According to DFT (PBEsol), V migration by the interstitial mechanism in C in Fd-3m (path: the lowest for long-range travel, charge 0) has a migration energy ΔEm of 2.26 eV. At the RPBE on r2SCAN geometries level, Coᵢ diffusion in trigonal Ta₂N in P3̄1m (remark: not checked against measurements) shows an activation energy for migration within the (001) plane of 1.86 eV, a barrier to long-range 3D migration of 2.48 eV and a solution energy at the highest saddle point, relative to bulk Co of 5.39 eV. According to optB86b-vdW on r2SCAN geometries, Cuᵢ diffusion in orthorhombic MoN in Pnma (axes b < c < a) (remark: not checked against measurements; the perfect host can distort, which makes this less sure) has an energy barrier for migration parallel to [010] of 1.73 eV, an activation energy for migration within the (100) plane of 1.89 eV, a barrier to long-range 3D migration of 2.56 eV and a solution energy at the highest saddle point, relative to bulk Cu of 8.13 eV. At the DFT (r2SCAN) level, C migration by the interstitial mechanism in hcp Ru in P63/mmc (path: the lowest for long-range travel along one line) shows a migration energy ΔEm of 1.46 eV. According to PBEsol on r2SCAN geometries, Ru diffusion by exchange with a vacancy in cubic TiN in Fm3̄m (substitutional on the Ti site, paired with V_Ti) (remark: not checked against measurements; activation energies built on it missed their lab check) has a barrier to long-range 3D migration of 3.72 eV and an energy of the highest solute–vacancy exchange transition state above the lowest-energy solute–vacancy pair of 3.24 eV. According to RPBE, interstitial Si in OsSi in Pm-3m (remark: the same calculation in r2SCAN missed its lab check on diffusion in compounds) has a migration energy ΔEm of 0.03 eV and an activation energy for diffusion (formation + migration), stoichiometric crystal at 300 °C of 6.11 eV. At the optB86b-vdW on r2SCAN geometries level, Ru migration by the vacancy mechanism in CuAl2 in I4/mcm (on Al's site, paired with a vacancy of Al) (remark: not checked against measurements; a lower resting form in this method isn't counted; an upper bound; activation energies built on it missed their lab check) shows a barrier to long-range 3D migration of 0.92 eV and an energy of the highest solute–vacancy exchange transition state above the lowest-energy solute–vacancy pair of 0.92 eV. At the RPBE on r2SCAN geometries level, Ni migration by the vacancy mechanism in MoSi2 in I4/mmm (on Mo's site, paired with a vacancy of Mo) (remark: not checked against measurements; an upper bound; activation energies built on it missed their lab check) shows an activation energy for migration within the (001) plane of 5.69 eV, an Em (3D), upper bound of 5.92 eV and an energy of the highest solute–vacancy exchange transition state above the lowest-energy solute–vacancy pair of 2.69 eV. According to DFT (r2SCAN), the Cu vacancy on Al/Cu-terminated C2/m CuAl(001) (ideal cut, lowest-energy termination, cell with β = 125°) (remark: this method missed its lab check on pure metals' adatoms) has an Em∥, migration barrier in the [01̄0] direction of 0.73 eV and an activation energy for diffusion along [01̄0] (formation + migration), stoichiometric crystal at 300 °C of 0.94 eV. At the PBEsol on r2SCAN geometries level, Co migration by the interstitial mechanism in WN in Pm-3m (remark: not checked against measurements; a lower path may be missing) shows a barrier to long-range 3D migration of 5.48 eV and a solution energy at the highest saddle point, relative to bulk Co of 6.45 eV. At the DFT (PBEsol) level, diffusion of the Rh self-interstitial along the coincidence interface of RhAl(110) with O-terminated α-quartz SiO2(0001) (surface cell ratio 10:6, misorientation 0°, ε1 = 0.9% and ε2 = -1.1% in SiO₂) (remark: the same calculation in r2SCAN missed its lab check; an idealized interface; metastable, as the host can rebuild around the defect) shows a barrier height for diffusive migration along [001] of 3.37 eV. At the DFT (r2SCAN) level, Gaᵢ diffusion in C-type Y₂O₃ (path: the lowest for long-range travel, charge +1) (remark: not checked against measurements) shows a migration energy ΔEm of 0.53 eV.